First-principles data

According to DFT-r2SCAN, the (100) facet of SiCCl3F3 (P21/c, #14) has a surface energy per unit area of 0.01 J/m2.
According to DFT-r2SCAN, the (211) facet of TiCuGa2 (P4/mmm, #123) has a surface energy per unit area of 1.77 J/m2.
At the r²SCAN+rVV10 level, the (102) facet of Sn2(BF4)F3 (Pnma, #62) shows a surface energy per unit area of 0.20 J/m2.
According to DFT-r2SCAN, the (110) facet of ZrAu2 (I4/mmm, #139) has a surface energy per unit area of 1.18 J/m2.
At the r²SCAN+rVV10 level, the (010) surface of MgSO4·H2O (C2/c) shows a surface energy per unit area of 0.82 J/m2.
At the DFT-r2SCAN level, the (010) facet of NbZn5 (Cmmm, #65) shows a surface energy per unit area of 1.16 J/m2.
At the r²SCAN+rVV10 level, the (001) facet of Ag2SnSe3 (Cc, #9) (remark: may be polar) shows a surface energy per unit area of 0.51 J/m2.
According to DFT-r2SCAN, the (110) surface of Zn16Si7CO40 (Cm) has a surface energy per unit area of 0.80 J/m2.
At the DFT-r2SCAN level, the (100) facet of ZnMnSi2O6 (C2/c, #15) shows a surface energy per unit area of 0.98 J/m2.
According to DFT-r2SCAN, the (10-12) surface of DyPt4In4 (P63/mmc) has a surface energy per unit area of 1.19 J/m2.
According to DFT-r2SCAN, the (130) surface of Ca2BiVO6 (Cmc21) has a surface energy per unit area of 0.60 J/m2.
According to DFT-PBEsol, the (10-1) facet of Ni7PdSi8 (P-1, #2) (no spin) has a surface energy per unit area of 1.96 J/m2.